MgB7 in Imma, holes | HSE06 + SOC | 900 K Seebeck coefficient when doped to 1e+18 carriers per cubic centimeter 750 uV/K | 900 K Seebeck coefficient when doped to 1e+19 carriers per cubic centimeter 552 uV/K | 900 K Seebeck coefficient when doped to 1e+20 carriers per cubic centimeter 354 uV/K | 900 K Seebeck coefficient when doped to 1e+21 carriers per cubic centimeter 164 uV/K
tetragonal ErBi2O4Br in P4/mmm, no. 123, electrons | HSE06 hybrid DFT | 900 K Seebeck coefficient when doped to 1e+18 carriers per cubic centimeter -472 uV/K | 900 K Seebeck coefficient when doped to 1e+19 carriers per cubic centimeter -278 uV/K | 900 K Seebeck coefficient when doped to 1e+20 carriers per cubic centimeter -111 uV/K
Sr3BiN in Pm-3m, holes | HSE06 + SOC | 900 K Seebeck coefficient when doped to 1e+18 carriers per cubic centimeter 251 uV/K | 900 K Seebeck coefficient when doped to 1e+19 carriers per cubic centimeter 281 uV/K | 900 K Seebeck coefficient when doped to 1e+20 carriers per cubic centimeter 128 uV/K
Se2S in P21, holes | r²SCAN + SOC | 900 K Seebeck coefficient when doped to 1e+18 carriers per cubic centimeter 695 uV/K | 900 K Seebeck coefficient when doped to 1e+19 carriers per cubic centimeter 498 uV/K | 900 K Seebeck coefficient when doped to 1e+20 carriers per cubic centimeter 308 uV/K | 900 K Seebeck coefficient when doped to 1e+21 carriers per cubic centimeter 152 uV/K
orthorhombic Ca5Ga6O14 in Cmc21, no. 36, holes | HSE06 + SOC | 900 K Seebeck coefficient when doped to 1e+18 carriers per cubic centimeter 811 uV/K | 900 K Seebeck coefficient when doped to 1e+19 carriers per cubic centimeter 612 uV/K | 900 K Seebeck coefficient when doped to 1e+20 carriers per cubic centimeter 414 uV/K | 900 K Seebeck coefficient when doped to 1e+21 carriers per cubic centimeter 215 uV/K
rhombohedral Y2AgF7 in R-3m, no. 166, electrons | HSE06 + SOC | 900 K Seebeck coefficient when doped to 1e+18 carriers per cubic centimeter -613 uV/K | 900 K Seebeck coefficient when doped to 1e+19 carriers per cubic centimeter -415 uV/K | 900 K Seebeck coefficient when doped to 1e+20 carriers per cubic centimeter -221 uV/K | 900 K Seebeck coefficient when doped to 1e+21 carriers per cubic centimeter -54 uV/K
DyAsS in Pnma, electrons | HSE06 hybrid DFT | 900 K Seebeck coefficient when doped to 1e+18 carriers per cubic centimeter -69 uV/K | 900 K Seebeck coefficient when doped to 1e+19 carriers per cubic centimeter -92 uV/K | 900 K Seebeck coefficient when doped to 1e+20 carriers per cubic centimeter -142 uV/K | 900 K Seebeck coefficient when doped to 1e+21 carriers per cubic centimeter -66 uV/K
monoclinic Sr3WO6 in P21/c, no. 14, holes | HSE06 + SOC (remark: The holes are so heavy that they may hop rather than move in bands, which the calculation assumes) | 900 K Seebeck coefficient when doped to 1e+18 carriers per cubic centimeter 842 uV/K | 900 K Seebeck coefficient when doped to 1e+19 carriers per cubic centimeter 644 uV/K | 900 K Seebeck coefficient when doped to 1e+20 carriers per cubic centimeter 446 uV/K | 900 K Seebeck coefficient when doped to 1e+21 carriers per cubic centimeter 246 uV/K
hexagonal antiperovskite Ba3BiN, electrons | r²SCAN + SOC (remark: The undoped crystal's own electrons and holes change the coefficient by 10 μV/K or more up to 10¹⁸ per cm³ at 900 K, and the second set's often at heavier doping and lower temperature too. Those values hang on the gap, and on giving electrons and holes the same relaxation time. r2SCAN usually makes a gap too narrow. HSE06 gives these bands a gap of 0.99 eV) | 900 K Seebeck coefficient when doped to 1e+18 carriers per cubic centimeter -342 uV/K | 900 K Seebeck coefficient when doped to 1e+19 carriers per cubic centimeter -452 uV/K | 900 K Seebeck coefficient when doped to 1e+20 carriers per cubic centimeter -270 uV/K | 900 K Seebeck coefficient when doped to 1e+21 carriers per cubic centimeter -128 uV/K
rhombohedral AgBiS2 in R-3m, no. 166, electrons | HSE06 + SOC | 900 K Seebeck coefficient when doped to 1e+18 carriers per cubic centimeter 41 uV/K | 900 K Seebeck coefficient when doped to 1e+19 carriers per cubic centimeter -310 uV/K | 900 K Seebeck coefficient when doped to 1e+20 carriers per cubic centimeter -191 uV/K | 900 K Seebeck coefficient when doped to 1e+21 carriers per cubic centimeter -79 uV/K
monoclinic SnNbF7 in P21/m, no. 11, electrons | r²SCAN + SOC (remark: The electrons are so heavy that they may hop rather than move in bands, which the calculation assumes) | 900 K Seebeck coefficient when doped to 1e+18 carriers per cubic centimeter -857 uV/K | 900 K Seebeck coefficient when doped to 1e+19 carriers per cubic centimeter -659 uV/K | 900 K Seebeck coefficient when doped to 1e+20 carriers per cubic centimeter -460 uV/K | 900 K Seebeck coefficient when doped to 1e+21 carriers per cubic centimeter -261 uV/K
monoclinic YO(OH) in P21/m, no. 11, electrons | HSE06 + SOC | 900 K Seebeck coefficient when doped to 1e+18 carriers per cubic centimeter -558 uV/K | 900 K Seebeck coefficient when doped to 1e+19 carriers per cubic centimeter -362 uV/K | 900 K Seebeck coefficient when doped to 1e+20 carriers per cubic centimeter -183 uV/K | 900 K Seebeck coefficient when doped to 1e+21 carriers per cubic centimeter -108 uV/K